## CaBi2O6 (P-31m)
HISS results
calculated minimum direct band gap: 3.870 eV

## MgZn2V2O8 (C2/m)
GGA-PBEsol results
static dielectric constant ε_0: 11.8
lab value: MgZn2V2O8 (phase not stated): static permittivity 8.1 (ceramic, microwave frequency)

## ordered Zr0.5Ti0.5CuSi2 (P4mm), neutral Ti vacancy, relative to the pure elements, supercell of 32 atoms
HSE results
remark: doubtful: it includes the strain energy of another functional's geometry
formation enthalpy: 3.98 eV

## Y2SiSe (R-3m)
r2SCAN-L results
electronic density of states near the Fermi level (within about 0.2 eV): 0.181 states/eV per atom
average Fermi velocity: 4.682 10⁵ m/s